DFT results

formula	space group	case	method	density of states within about 0.4 eV of the Fermi level [states/eV per atom]
Al5CoRh2W2	P-1	C2/m configuration	DFT-HSE06	0.296